Relaxed structures from a DFT study of interstitial Mo in Al2O3 (R-3c)

They can include metastable forms and reference structures, such as a clean host or a free molecule. Learned potentials proposed many of the starting structures, and made any amorphous part.

A periodic cell (Al76MoO114, charge +1, net moment 1 μB), relaxed in HSE06:
191
Lattice="4.7596 10.9917 -4.3321 7.1393 -9.6178 -4.3321 -11.8989 -1.374 -4.3321" pbc="T T T"
Al 0.016 -0.009 -11.064
Al 0.001 -2.753 -10.589
Al 2.38 1.378 -10.59
Al -2.38 1.373 -10.433
O -0.723 -1.263 -9.751
O 4.021 -1.268 -9.753
O -3.104 -5.379 -9.745
O -0.922 -4.12 -9.745
O -3.107 -2.862 -9.749
O 1.65 -2.861 -9.75
O -3.309 -0.01 -9.722
O 1.458 0 -9.749
O 6.189 -0.02 -9.747
O 8.696 1.138 -9.716
O -0.717 1.263 -9.723
O 4.024 1.261 -9.745
O -3.115 2.869 -9.72
O 1.651 2.862 -9.749
O -0.925 4.13 -9.746
O -3.111 5.385 -9.744
Al -4.752 -5.487 -8.899
Al -0.001 -5.488 -8.902
Al -2.372 -1.395 -8.909
Al 2.381 -1.377 -8.909
Al 7.131 -1.382 -8.905
Al 4.741 2.748 -8.898
Al -4.783 2.752 -8.905
Al 0.015 2.765 -8.908
Al -2.378 6.872 -8.906
Al -4.721 -8.227 -8.418
Al -2.381 -4.125 -8.423
Al 2.376 -4.115 -8.427
Al -4.774 -0.018 -8.421
Al 0.023 -0.004 -8.425
Al 4.753 0.001 -8.426
Al 9.515 -0.038 -8.419
Al -2.387 4.143 -8.42
Al 2.381 4.124 -8.422
Al -4.759 8.236 -8.427
O -3.835 -9.617 -7.574
O -1.655 -8.357 -7.579
O -4.024 -6.751 -7.574
O 0.692 -6.743 -7.578
O -6.215 -5.495 -7.583
O -1.468 -5.489 -7.576
O 3.309 -5.491 -7.59
O -4.031 -4.233 -7.58
O 0.725 -4.23 -7.585
O 5.489 -4.188 -7.584
O -6.409 -2.636 -7.586
O -1.649 -2.638 -7.585
O 3.107 -2.631 -7.585
O 7.869 -2.634 -7.579
O -3.835 -1.383 -7.584
O 0.926 -1.375 -7.585
O 5.684 -1.363 -7.583
O 10.444 -1.381 -7.577
O -6.411 -0.114 -7.581
O -1.645 -0.122 -7.609
O 3.108 -0.113 -7.588
O 7.867 -0.115 -7.571
O -4.042 1.485 -7.606
O 0.736 1.491 -7.586
O 5.484 1.487 -7.582
O -6.218 2.748 -7.58
O 3.299 2.747 -7.58
O -1.451 2.757 -7.607
O -4.037 4.011 -7.579
O 0.729 4.012 -7.583
O 5.471 4.015 -7.57
O -6.41 5.608 -7.58
O -1.653 5.61 -7.581
O 3.105 5.598 -7.576
O -3.837 6.868 -7.585
O 0.918 6.866 -7.584
O -6.413 8.132 -7.586
O -1.656 8.126 -7.584
O -4.043 9.724 -7.583
O -6.383 -8.345 -7.527
O 10.23 1.471 -7.533
O 8.031 2.777 -7.521
Al -2.379 1.374 -6.896
Al -2.379 -6.869 -6.734
Al -7.142 -6.844 -6.725
Al 2.305 -6.807 -6.726
Al -4.763 -2.752 -6.743
Al 0.007 -2.747 -6.742
Al 4.758 -2.716 -6.743
Al 9.52 -2.748 -6.736
Al -7.139 1.37 -6.74
Al 2.386 1.37 -6.745
Al 7.117 1.361 -6.726
Al -4.761 5.5 -6.741
Al -0.003 5.5 -6.74
Al 4.754 5.5 -6.731
Al -2.411 9.595 -6.742
Al 2.287 -9.637 -6.255
Al -4.756 -5.492 -6.255
Al -0.039 -5.479 -6.254
Al 4.785 -5.419 -6.25
Al -7.14 -1.375 -6.263
Al -2.378 -1.401 -6.272
Al 2.386 -1.378 -6.266
Al 7.143 -1.379 -6.258
Al -9.488 2.77 -6.255
Al -4.775 2.757 -6.265
Al 0.023 2.76 -6.271
Al 4.753 2.751 -6.253
Al 2.381 6.837 -6.255
Al -2.38 6.87 -6.261
Al 7.133 6.868 -6.255
O -3.136 0.101 -5.471
O -0.892 1.345 -5.476
O -3.091 2.651 -5.464
O 6.568 -8.161 -5.395
O 1.639 -8.118 -5.395
O -0.933 -6.869 -5.411
O 3.77 -6.719 -5.366
O -3.111 -5.608 -5.411
O 1.602 -5.58 -5.408
O 6.427 -5.613 -5.399
O -5.489 -4.011 -5.417
O -0.741 -4.002 -5.415
O 4.029 -3.977 -5.415
O -8.051 -2.755 -5.421
O -3.304 -2.749 -5.414
O 1.457 -2.747 -5.42
O 6.221 -2.745 -5.413
O -10.211 -1.501 -5.419
O -5.495 -1.493 -5.423
O -0.721 -1.491 -5.431
O 4.034 -1.476 -5.421
O -7.864 0.112 -5.418
O 1.669 0.107 -5.427
O 6.41 0.109 -5.414
O -10.399 1.396 -5.414
O -5.685 1.373 -5.424
O 3.84 1.374 -5.417
O -7.856 2.641 -5.414
O 1.655 2.634 -5.415
O 6.403 2.631 -5.412
O -5.486 4.234 -5.411
O -0.728 4.236 -5.426
O 4.031 4.235 -5.409
O -3.305 5.502 -5.42
O 1.456 5.484 -5.415
O 6.213 5.496 -5.412
O -0.73 6.755 -5.418
O 4.032 6.753 -5.412
O 1.65 8.309 -5.413
O 6.414 8.351 -5.413
O 3.831 9.613 -5.407
Al -2.387 -4.126 -4.57
Al 2.379 -4.108 -4.571
Al -9.507 -0.005 -4.573
Al -4.798 -0.017 -4.579
Al 0.048 -0.032 -4.587
Al 4.758 -0.002 -4.575
Al 2.386 4.12 -4.571
Al -2.375 4.159 -4.578
Al 4.763 8.236 -4.57
Al -2.355 1.348 -4.427
Al 4.735 -8.218 -4.238
Al 2.332 -6.838 -4.078
Al -4.768 -2.757 -4.098
Al 0.001 -2.762 -4.094
Al 4.767 -2.744 -4.096
Al -7.152 1.379 -4.092
Al 2.398 1.374 -4.1
Al 0.008 5.503 -4.093
Al 4.758 5.499 -4.088
O 3.121 -2.868 -3.25
O -4.047 -1.257 -3.266
O 0.778 -1.291 -3.257
O -1.39 -0.151 -3.299
O -6.26 -0.022 -3.251
O 3.312 -0.002 -3.254
O 0.741 1.248 -3.27
O -4.189 1.291 -3.27
O 3.116 2.861 -3.252
O -1.557 2.983 -3.281
O 3.101 -5.379 -3.234
O 0.922 -4.123 -3.245
O -1.649 -2.893 -3.25
O 0.951 4.141 -3.25
O 3.118 5.39 -3.244
Al -2.406 -1.451 -2.415
Al 2.419 -1.391 -2.411
Al 0.092 2.767 -2.41
Mo -2.38 1.374 -2.167
Al 0.074 -0.064 -1.939

A periodic cell (Al76MoO114), relaxed in HSE06:
191
Lattice="4.7596 10.9917 -4.3321 7.1393 -9.6178 -4.3321 -11.8989 -1.374 -4.3321" pbc="T T T"
Al 0.004 -0.003 -11.073
Al 0.002 -2.75 -10.595
Al -2.364 1.385 -10.597
Al 2.376 1.376 -10.588
O -0.921 -4.122 -9.754
O -3.098 -2.869 -9.769
O 1.652 -2.847 -9.753
O -0.718 -1.265 -9.758
O -3.286 -0.021 -9.8
O -3.106 2.872 -9.769
O -3.109 5.385 -9.754
O -3.121 -5.378 -9.748
O 4.03 -1.263 -9.745
O 1.459 0 -9.75
O 6.212 -0.009 -9.723
O -0.726 1.261 -9.749
O 4.026 1.257 -9.746
O 1.652 2.858 -9.743
O -0.922 4.107 -9.748
Al -4.764 -5.498 -8.9
Al 0 -5.488 -8.91
Al -2.345 -1.402 -8.904
Al 2.378 -1.375 -8.906
Al 7.146 -1.393 -8.906
Al 0.004 2.745 -8.9
Al -4.753 2.792 -8.904
Al 4.74 2.751 -8.906
Al -2.387 6.865 -8.91
Al -4.76 0 -8.723
Al -4.758 -8.244 -8.423
Al -2.38 -4.131 -8.419
Al 2.384 -4.12 -8.429
Al 0.012 -0.001 -8.428
Al 4.747 -0.015 -8.423
Al 9.538 -0.004 -8.423
Al -2.373 4.126 -8.419
Al 2.379 4.123 -8.423
Al -4.764 8.246 -8.429
O -3.839 -9.619 -7.579
O -6.41 -8.356 -7.584
O -1.662 -8.353 -7.571
O -4.032 -6.771 -7.576
O 0.718 -6.75 -7.561
O -6.222 -5.506 -7.589
O -1.459 -5.496 -7.575
O 3.304 -5.494 -7.58
O -4.033 -4.27 -7.578
O 0.741 -4.24 -7.582
O 5.489 -4.232 -7.579
O -1.592 -2.672 -7.589
O -6.429 -2.644 -7.603
O 3.11 -2.637 -7.586
O 7.868 -2.637 -7.584
O -3.738 -1.561 -7.633
O 0.933 -1.375 -7.586
O 5.683 -1.381 -7.583
O 10.444 -1.373 -7.584
O -6.622 -0.105 -7.633
O -1.635 -0.124 -7.603
O 3.108 -0.114 -7.584
O 7.873 -0.12 -7.606
O 0.74 1.486 -7.589
O 5.479 1.485 -7.606
O 10.253 1.49 -7.583
O -3.919 1.665 -7.633
O 3.302 2.748 -7.584
O -6.215 2.768 -7.603
O -1.426 2.764 -7.578
O 8.066 2.756 -7.606
O 0.74 4.015 -7.576
O 5.482 4.012 -7.583
O -4.03 4.078 -7.59
O -6.416 5.617 -7.586
O -1.651 5.606 -7.575
O 3.11 5.606 -7.579
O -3.838 6.884 -7.582
O 0.925 6.858 -7.571
O -6.411 8.133 -7.586
O -1.653 8.119 -7.561
O -4.033 9.73 -7.58
Al 7.139 1.374 -6.872
Al -7.142 -6.867 -6.738
Al -2.382 -6.868 -6.734
Al 2.377 -6.851 -6.732
Al -4.784 -2.799 -6.74
Al 0.028 -2.76 -6.741
Al 4.755 -2.751 -6.741
Al 9.523 -2.747 -6.738
Al -7.171 1.42 -6.739
Al -2.324 1.378 -6.739
Al 2.378 1.369 -6.738
Al -4.763 5.526 -6.741
Al -0.001 5.493 -6.734
Al 4.76 5.5 -6.741
Al -2.395 9.606 -6.732
Mo -4.76 0 -6.499
Al -4.756 -5.527 -6.256
Al -0.004 -5.497 -6.259
Al 4.764 -5.494 -6.256
Al -7.195 -1.378 -6.258
Al -2.349 -1.421 -6.258
Al 2.377 -1.375 -6.263
Al 7.142 -1.394 -6.265
Al -9.547 2.76 -6.256
Al -4.735 2.798 -6.258
Al 0.024 2.766 -6.256
Al 4.741 2.755 -6.265
Al -2.377 6.866 -6.259
Al 2.38 6.865 -6.256
Al 7.14 6.872 -6.263
Al 2.38 -9.618 -6.125
O 6.384 0.108 -5.468
O 6.421 2.66 -5.468
O 4.04 -9.73 -5.391
O 1.646 -8.124 -5.391
O 6.411 -8.13 -5.413
O -0.925 -6.871 -5.413
O 3.836 -6.864 -5.414
O -3.104 -5.618 -5.411
O 1.651 -5.608 -5.413
O 6.409 -5.608 -5.411
O -5.49 -4.079 -5.408
O -0.723 -4.02 -5.408
O 4.03 -4.012 -5.418
O -8.093 -2.764 -5.419
O -3.305 -2.768 -5.395
O 1.468 -2.755 -5.421
O 6.215 -2.75 -5.417
O -5.6 -1.665 -5.364
O -10.259 -1.487 -5.408
O -0.699 -1.505 -5.419
O 4.023 -1.494 -5.426
O -7.884 0.124 -5.394
O -2.897 0.104 -5.364
O 1.65 0.111 -5.422
O -10.453 1.374 -5.411
O -0.863 1.407 -5.408
O 3.825 1.369 -5.437
O -5.781 1.56 -5.364
O -3.09 2.644 -5.395
O 1.663 2.643 -5.416
O -7.927 2.671 -5.408
O -0.722 4.243 -5.411
O 4.03 4.236 -5.417
O -5.487 4.269 -5.419
O -3.297 5.506 -5.408
O 1.458 5.497 -5.411
O 6.214 5.507 -5.426
O -0.727 6.756 -5.413
O 4.029 6.759 -5.418
O 6.399 8.349 -5.421
O 1.657 8.353 -5.414
O 3.838 9.617 -5.413
Al 4.772 -8.229 -4.574
Al -2.374 -4.133 -4.57
Al 2.38 -4.12 -4.574
Al -9.531 0 -4.57
Al 0.007 -0.004 -4.578
Al 4.718 -0.017 -4.572
Al -2.373 4.131 -4.57
Al 2.38 4.127 -4.568
Al 4.761 8.242 -4.574
Al -4.76 0 -4.275
Al 2.373 -6.852 -4.091
Al -4.766 -2.793 -4.093
Al -0.001 -2.753 -4.097
Al 4.753 -2.758 -4.096
Al -7.174 1.402 -4.093
Al -2.338 1.39 -4.093
Al 2.372 1.378 -4.087
Al -0.001 5.494 -4.091
Al 4.754 5.506 -4.096
O 3.107 -5.383 -3.252
O 0.921 -4.123 -3.254
O 3.102 -2.869 -3.254
O 3.242 -0.034 -3.257
O 3.102 5.393 -3.257
O -1.651 -2.863 -3.248
O -4.041 -1.287 -3.197
O 0.717 -1.27 -3.25
O -6.233 0.021 -3.197
O -1.445 0.004 -3.229
O -4.005 1.265 -3.197
O 0.729 1.263 -3.243
O -1.643 2.868 -3.239
O 3.079 2.879 -3.246
O 0.912 4.129 -3.244
Al -2.362 -1.382 -2.4
Al 2.355 -1.393 -2.409
Al 0.002 2.748 -2.402
Al 0.001 0.004 -1.927

A periodic cell (Al76MoO114, charge -1, net moment 1 μB), relaxed in HSE06:
191
Lattice="4.7596 10.9917 -4.3321 7.1393 -9.6178 -4.3321 -11.8989 -1.374 -4.3321" pbc="T T T"
Al 0.002 -0.017 -11.081
Al 0.008 -2.779 -10.607
Al -2.37 1.384 -10.605
Al 2.365 1.377 -10.589
O -2.825 -3.009 -9.972
O -3.295 0.004 -9.86
O -3.098 -5.438 -9.763
O -0.817 -4.2 -9.776
O 1.659 -2.861 -9.756
O -0.713 -1.276 -9.781
O 4.013 -1.26 -9.754
O 1.454 -0.004 -9.754
O -0.725 1.266 -9.765
O -0.92 4.135 -9.752
O 6.207 -0.005 -9.701
O 3.997 1.257 -9.743
O -3.1 2.858 -9.748
O 1.642 2.861 -9.747
O -3.11 5.383 -9.747
Al -2.381 -1.434 -8.974
Al -4.743 -5.502 -8.904
Al 0.039 -5.517 -8.903
Al 2.372 -1.378 -8.912
Al -4.74 2.719 -8.886
Al -0.005 2.754 -8.914
Al 4.728 2.758 -8.921
Al -2.373 6.871 -8.899
Al 7.128 -1.41 -8.845
Al -4.805 -0.222 -8.811
O -4.171 -1.944 -8.733
Al -2.325 -4.165 -8.519
Al -4.759 -8.239 -8.417
Al 2.385 -4.112 -8.419
Al -0.004 -0.005 -8.444
Al 4.742 -0.017 -8.417
Al 9.542 -0.015 -8.422
Al -2.375 4.129 -8.422
Al 2.366 4.121 -8.425
Al -4.76 8.236 -8.428
O 5.452 1.541 -7.673
O -3.844 -9.625 -7.584
O -6.412 -8.35 -7.582
O -1.684 -8.347 -7.572
O -4.04 -6.763 -7.579
O 0.727 -6.751 -7.567
O -6.215 -5.486 -7.584
O -1.447 -5.507 -7.587
O 3.303 -5.484 -7.567
O -3.991 -4.264 -7.612
O 0.735 -4.232 -7.572
O 5.491 -4.236 -7.572
O -1.684 -2.657 -7.616
O 7.879 -2.669 -7.61
O -6.487 -2.635 -7.61
O 3.106 -2.635 -7.586
O 0.914 -1.385 -7.595
O 5.661 -1.4 -7.631
O -6.526 -0.121 -7.585
O -1.636 -0.12 -7.635
O 3.095 -0.113 -7.58
O 7.882 -0.127 -7.57
O 0.731 1.488 -7.598
O 10.259 1.488 -7.596
O -6.201 2.73 -7.574
O -1.431 2.765 -7.583
O 3.284 2.757 -7.584
O 8.059 2.771 -7.622
O -4.021 4.04 -7.578
O 0.73 4.018 -7.577
O 5.478 4.026 -7.584
O -6.38 5.593 -7.599
O -1.656 5.6 -7.568
O 3.11 5.595 -7.578
O -3.837 6.872 -7.585
O -6.397 8.124 -7.592
O -4.037 9.73 -7.588
O -3.94 1.597 -7.522
O 0.923 6.857 -7.543
O -1.657 8.12 -7.544
Al -4.653 -2.59 -7.155
Al 9.559 -2.805 -6.857
Al 7.1 1.396 -6.916
Al 4.784 -2.723 -6.75
Al -7.126 -6.856 -6.731
Al -2.403 -6.853 -6.736
Al 2.379 -6.845 -6.717
Al -0.026 -2.749 -6.749
Al -7.184 1.397 -6.726
Al -2.275 1.363 -6.738
Al 2.364 1.374 -6.745
Al -4.745 5.511 -6.739
Al -0.004 5.506 -6.731
Al 4.757 5.495 -6.738
Al -2.401 9.603 -6.719
Mo -4.645 -0.148 -6.501
Al -0.01 -5.487 -6.261
Al 4.764 -5.481 -6.251
Al 2.356 -1.388 -6.273
Al -9.537 2.725 -6.257
Al 4.746 2.748 -6.272
Al 0.02 2.776 -6.263
Al -2.368 6.874 -6.256
Al 7.143 6.856 -6.257
Al -4.765 -5.427 -6.248
Al -7.188 -1.415 -6.24
Al -2.429 -1.441 -6.195
Al -4.707 2.792 -6.235
Al 2.371 6.871 -6.242
Al 2.375 -9.62 -6.097
Al 7.25 -1.315 -6.076
O 6.105 0.221 -5.714
O 4.038 -9.725 -5.376
O 1.649 -8.101 -5.386
O 6.408 -8.127 -5.413
O -0.931 -6.865 -5.422
O 3.84 -6.852 -5.411
O -3.112 -5.615 -5.409
O 1.649 -5.597 -5.412
O 6.411 -5.606 -5.409
O -5.511 -4.01 -5.39
O -0.728 -4.019 -5.409
O 4.036 -4.007 -5.41
O -8.1 -2.77 -5.416
O 1.449 -2.754 -5.419
O 6.233 -2.735 -5.414
O -10.264 -1.494 -5.417
O -0.725 -1.505 -5.424
O 3.99 -1.51 -5.431
O -7.897 0.12 -5.402
O 1.633 0.106 -5.427
O -10.454 1.358 -5.413
O -0.864 1.408 -5.416
O 3.78 1.398 -5.42
O -7.892 2.633 -5.41
O 1.644 2.645 -5.416
O 6.419 2.643 -5.45
O -3.081 2.658 -5.367
O -5.455 4.239 -5.401
O -0.723 4.239 -5.407
O 4.04 4.219 -5.417
O -3.293 5.508 -5.406
O 1.47 5.482 -5.41
O 6.231 5.476 -5.413
O -0.727 6.744 -5.411
O 4.042 6.734 -5.422
O 6.402 8.342 -5.431
O 1.651 8.358 -5.395
O 3.841 9.623 -5.42
O -3.237 -2.79 -5.258
O -2.917 0.151 -5.326
O -5.728 1.454 -5.349
O -5.689 -1.423 -5.156
Al 4.769 -8.226 -4.573
Al 2.378 -4.109 -4.574
Al -9.539 -0.014 -4.57
Al -0.013 -0.01 -4.584
Al 4.651 -0.015 -4.607
Al -2.37 4.142 -4.559
Al 2.388 4.115 -4.58
Al 4.768 8.233 -4.593
Al -2.368 -4.153 -4.531
Al -4.759 -2.778 -4.163
Al -4.858 0.016 -4.224
Al 2.368 -6.839 -4.089
Al -0.006 -2.757 -4.095
Al 4.746 -2.76 -4.098
Al -7.2 1.397 -4.07
Al -2.365 1.402 -4.069
Al 2.343 1.379 -4.096
Al 0.003 5.487 -4.091
Al 4.797 5.479 -4.105
O 0.924 -4.13 -3.251
O 3.095 -2.869 -3.254
O 0.715 -1.267 -3.258
O 3.242 -0.012 -3.259
O 3.139 5.342 -3.28
O 3.361 8.213 -3.323
O 3.115 -5.38 -3.246
O -1.622 -2.871 -3.199
O -4.058 -1.255 -3.168
O -1.455 0.007 -3.227
O -4.024 1.278 -3.182
O 0.715 1.262 -3.245
O -1.645 2.87 -3.229
O 3.084 2.854 -3.245
O 0.921 4.111 -3.249
O -6.278 0.077 -3.109
Al -2.379 -1.385 -2.396
Al 2.351 -1.392 -2.414
Al -0.003 2.748 -2.398
Al -0.009 0.002 -1.931
